Simulation summary

oxygen-deficient Al-doped rutile TiO₂ (2 Ti-site Al and 1 O vacancy in 16 f.u.), lowest arrangement found, (100) film at +1% biaxial strain, space group P1, the ideal rutile cell's axes by PBEsol on r2SCAN+rVV10 geometries (remark: not checked against measurements; the rutile cell can't hold a distortion that may lower it) → average aluminum Born charge along a 3.90 e, bb component of the Born effective charge tensor averaged over Al sites 3.96 e, site-averaged BEC of Al along c 3.48 e, average titanium Born charge along a 5.42 e, bb component of the Born effective charge tensor averaged over Ti sites 5.57 e, site-averaged BEC of Ti along c 7.03 e
gas-phase reaction Ru(C6H6)(dmbd) → Ru(C6H6) + dmbd, dmbd: 2,3-dimethylbutadiene by r2SCAN-D4//PBE0-D3(BJ) (remark: not checked against measurements) → bond dissociation enthalpy at 298 K 361.5 kJ/mol
the reaction cyclo[CH(SiH3)CHCHCHCH]* → (Cp)* + SiH3* on Ni/Si-terminated NiSi(111) by rev-vdW-DF2 (remark: this method missed its lab check; a much lower path may exist; the saddle is mainly another motion than the bond's breaking) → activation energy (E_a) relative to the adsorbed reactant state 1.52 eV, apparent activation energy relative to the gas-phase reactant -0.29 eV
pseudomorphic tungsten on a single layer of MoS₂ by rev-vdW-DF2 (remark: the same calculation in r2SCAN+rVV10 missed its lab check on wetting) → energy cost per film atom of growing monolayer 1 from strain-free bulk metal (negative when wetting is favoured) 3.16 eV, incremental formation energy per atom of layer 2 vs. unstrained bulk metal -0.17 eV, incremental formation energy per atom of layer 3 vs. unstrained bulk metal 0.82 eV, areal energy cost of depositing the first monolayer from the bulk metal (negative if favorable) 5.81 J m-2, E_b(1 ML) = (E_slab + N E_atom − E_ML/slab)/N 5.57 eV
the gas-phase dissociative electron attachment e⁻ + SiMe3(NC4H8) → SiMe2(NC4H8)⁻ + CH3, ligand: pyrrolidino by ωB97M-V//ωB97X-D3(BJ) (remark: not checked against measurements) → reaction threshold energy from thermochemistry at 0 K 3.03 eV
gas-phase ligand-exchange reaction TiBr₄ + Al(CH₃)₃ → Ti(CH₃)Br₃ + Al(CH₃)₂Br by PBE0-D3(BJ)//ωB97X-D3(BJ) (remark: not checked against measurements) → ΔH of reaction at 298 K -12.7 kJ/mol
Zn–Ga pair (neutral atoms, isolated), lowest electronic state found, relative to the separate atoms by scalar-relativistic ωB97M-V (remark: not checked against measurements) → potential energy of interaction with the atoms 0.6 Å apart 809.4 eV, potential energy of interaction with the atoms 0.7 Å apart 470.2 eV, potential energy of interaction with the atoms 0.8 Å apart 282.4 eV, potential energy of interaction with the atoms 0.9 Å apart 172.1 eV, potential energy of interaction with the atoms 1 Å apart 102.6 eV, potential energy of interaction with the atoms 1.1 Å apart 63.00 eV
C in Fd-3m, interstitial N, charge +1, atom: N with 3 C at 1.26 to 1.40 Å, part of the defect by PBEsol ΔSCF on r2SCAN geometries (remark: such values missed their lab check; less sure, as charge may have moved towards the hole) → N 1s XPS chemical shift vs. N on the C site (q = +1) -3.50 eV
bare α-quartz SiO2(0001), closed by siloxane bridges, band of the Hf-N stretch of N bonded to two C and Hf (mixed with the torsion of CH3 bonded to C; one mode per cell) at the reacting site after the step Hf(NEtMe)4 → Hf(NEtMe)3* + NEtMe*, 1.4 nm² cell by r2SCAN+rVV10 (remark: not checked against measurements; the product may have lower forms) → infrared band strength per cell for out-of-plane polarisation 5.6 km/mol
diamond cubic Si in Fd-3m, Zn on Si's site, charge -1, spin 1/2, about Cs symmetry, nucleus: Si with 4 Si at 2.36 Å, 7.73 Å from the atom with the most spin, mean of 2 alike by DD-PBE0 on HSE06 geometries (remark: the isotropic part lacks core polarization) → Si-29 contact hyperfine constant -4.74 MHz, anisotropic HF interaction constant b for ²⁹Si (defined by A∥ = a + 2b) -1.74 MHz
reaction H₂SO₄ + Si(OH)₃(OSiH₃) → Si(OH)₃(OS(O)₂(OH)) + SiH₃(OH) in aqueous solution, undissociated molecules at 1 mol/L in pure water, no explicit solvent by ωB97M-V/SMD//B3LYP-D4 (remark: checked against only a few measurements) → free energy of reaction ΔG_r (T = 25 °C) 19.1 kJ/mol, electronic energy difference ΔE_el (products minus reactants) 13.9 kJ/mol
indium zinc oxide (amorphous, 1 In per 2 Zn), In atom (neighbours O at 2.09, 2.16, 2.17 and 2.17 Å; nearest metal Zn at 2.99 Å; 1.67 Å from the defect) with the most spin in its sphere at an O vacancy (charge +1; the missing O was bonded to 2 In and 2 Zn; nearest metals In at 1.7 Å, Zn at 2.2 Å, Zn at 2.5 Å, In at 2.6 Å and Zn at 2.9 Å) by HSE06 on r2SCAN geometries (remark: a learned potential made the glass; it may ionize in a larger cell; this form is never the stable one in HSE06) → s-projected atomic spin population (PAW sphere) 0.103 electrons, spin-up minus spin-down p occupancy of the atom's PAW sphere 0.082 electrons, spin-up minus spin-down d occupation in the atom's PAW sphere 0.010 electrons
Ru(0001) with a quarter monolayer of atomic oxygen adsorbed at hcp hollows in a (2×2) arrangement, surface Ru atom (bonded to 9 Ru, and to N of the adsorbate; 1.2 Å below the adsorbate-free surface's top heavy atom) beside the adsorbed product of the step N2H4 → NHNH2* + H* (N2H4 dissociates at a bond to H), coverage 0.99 per nm² by r2SCAN on r2SCAN+rVV10 geometries (remark: the product may have lower forms) → Bader atomic charge q(Ru) in the electronic ground state 0.14 e, Bader charge of Ru with the core hole (hole charge included) -0.17 e
amorphous Ta2O5 with 4.7 OH per nm², reaction C5H13O3Si* + H* → C5H14O3Si at a full inhibitor layer of trimethoxy(propyl)silane (bound by Si(nPr)(OMe)3 + H* → SiC5H13O2* + CH4O; 1.6 per nm²), 1.27 nm² cell by transition-state theory on rev-vdW-DF2//r2SCAN+rVV10 (remark: r2SCAN+rVV10 missed its lab check on layers' densities and losses; one patch of a glass that a learned potential made; other bonds change too; the slab has a lower form) → E_a,des of the gaseous product at 250 °C (Arrhenius) 1.47 eV, decadic logarithm of the rate constant for release of the gaseous product from the surface in s⁻¹ at 250 °C 7.0
HfSiO₄ in I4₁/amd, #141, N substituting for O neighboring an interstitial H atom, charge +2, C1 symmetry, local vibrational mode: the 4th highest of 4, in a phonon gap by r²SCAN → fraction of the mode's kinetic energy localized on the defect's N atom 0.44, fraction of the mode's kinetic energy on one O atom 1.51 Å from the defect N atom 0.37, mode KE fraction on one Si (1.83 Å from defect N) 0.04, fraction of the mode's kinetic energy localized on the defect's H atom 0.03, inclination to the c axis of the motion of the nitrogen atom in the defect 18 deg
gaseous AlH2(NH2), name: amidodihydridoaluminium by ωB97M-V//ωB97X-D3(BJ) (remark: not checked against measurements) → ionization energy (adiabatic) 9.48 eV
the gas-phase ion-pair formation e⁻ + SiH3(OAc) → SiH2(OAc)⁺ + H⁻ + e⁻ by CCSD(T)//ωB97X-D3(BJ) (remark: not checked against measurements) → reaction threshold energy from thermochemistry at 0 K 9.27 eV
AlCl₃ on bare tetragonal rutile SnO₂(110), coverage 0.78 per nm², intact by r2SCAN+rVV10 (remark: not checked against measurements; partly dissociated, with a bond stretched by over 18%; depends on the slab's thickness; counts from the monomer, though the vapour can be largely dimers) → electronic adsorption energy ΔE_ads, exothermic negative -3.47 eV
H interstitial in low-density amorphous InGaZnO₄ (5.53 g/cm³), charge +1, as a hydroxyl whose O is bonded to Ga at 1.88 Å, In at 2.10 Å, with the next O 1.52 Å from H by r²SCAN (remark: a learned potential made the glass; this method's wavenumbers just missed their lab check) → harmonic ν(O-H) 2405 cm⁻¹, O-H bond length 1.034 Å, Bader charge on H 0.63 e
adsorbate-free α-Al₂O₃(0001), ordered monolayer of the amine C6H7N (R-NH2 → RNH2*, R = phenyl) by rev-vdW-DF2 (remark: not checked against measurements; a small difference, which magnifies errors) → reaction energy per additional molecule as coverage goes from 2.56 to 3.41 nm⁻² (negative if favourable) -1.8 eV, reaction energy per additional molecule as coverage goes from 3.41 to 5.11 nm⁻² (negative if favourable) -0.6 eV
HfAl₂O₅ in non-crystalline form, one H2O molecule, at one cell's bottleneck, centred 1.73 Å from the nearest atom of the undisturbed glass, closest contact H to O 1.30 Å by rev-vdW-DF2 on r2SCAN+rVV10 geometries (remark: not checked against measurements; a learned potential made the glass; for the intact gas, which may also react with the glass; counted from a lower form of the glass) → diffusion barrier (highest point on the lowest-barrier path through the glass, relative to the lowest-energy site) 2.14 eV
clean C54 TiSi₂(001) versus amorphous SiO₂ with 4.1 OH groups per nm², initial uptake of MoO2Br2 with no inhibitor, precursor at 10 Pa by transition-state theory on rev-vdW-DF2//r2SCAN+rVV10 (no better than guessing on published processes) (remark: this method missed its lab check on sticking probabilities; first steps on ideal surfaces, not a film's selectivity; one patch of a glass that a learned potential made; the limits are for a further step that takes 1 s or no time; the slab has a lower form; this approach missed its lab check on selectivity; uptake on TiSi2(001) may be too high) → log₁₀ of uptake rate on TiSi₂(001) over SiO₂ (lower limit, 250 °C) 3.4, log₁₀ of uptake rate on TiSi₂(001) over SiO₂ (lower limit, 400 °C) 3.8, log₁₀ of uptake rate on TiSi₂(001) over SiO₂ (lower limit, 550 °C) 4.0, upper estimate of the log10 relative uptake rate, TiSi₂ (001) versus SiO₂, at 250 °C 6.5, upper estimate of the log10 relative uptake rate, TiSi₂ (001) versus SiO₂, at 400 °C 6.2, upper estimate of the log10 relative uptake rate, TiSi₂ (001) versus SiO₂, at 550 °C 6.0
Si0.5Ge0.5(100)-(2×1), with one Cl on each dimer atom, AsH3 adsorbed, 1.22 nm² cell by r2SCAN+rVV10 (remark: one random arrangement of the alloy) → difference in cell dipole moment, after minus before adsorption (positive if its positive end points outward) 0.00 e Å, ZPE correction to E_ads 0.02 eV, entropy change upon adsorption within the harmonic approximation, T = 250 °C, p = 1 bar -106 J/(mol K)
4H-SiC, interstitial As atom, in the lowest form on its migration path by r²SCAN (remark: not checked against measurements) → lowest eigenvalue of the elastic dipole tensor in charge state +3, with the Fermi level at the VBM (positive for lattice expansion) 29.2 eV, intermediate principal component of the defect elastic dipole in charge state +3, Fermi energy at the valence-band maximum, positive for a defect that expands the host 36.5 eV, largest eigenvalue of the defect force-dipole tensor at charge +3, with the Fermi level at the valence band edge (positive when the defect expands the lattice) 48.6 eV